Computed values

amorphous In-Ga-Zn oxide (In:Ga:Zn = 2:1:1), O atom (of a hydroxyl; neighbours Ga at 2.12 Å (which has 6 O), In at 2.18 Å (6 O), In at 2.33 Å (6 O); H at 0.978 Å; 0.98 Å from the defect) at interstitial H (charge +1; as a hydroxyl; nearest metals In at 2.6 Å, In at 2.8 Å, Ga at 2.8 Å, In at 2.9 Å and Ga at 3.1 Å)
functional: r2SCAN
remark: such values missed their lab check; a learned potential made the glass
electric quadrupole coupling constant C_Q of the O-17 nucleus: -5.47 MHz
electric field gradient asymmetry parameter: 0.52

dissociative attachment process e + ZrOF → F + ZrO⁻ in the gas phase
functional: CCSD(T)//ωB97X-D3(BJ)
remark: not checked against measurements
0 K thermochemical threshold energy: 5.06 eV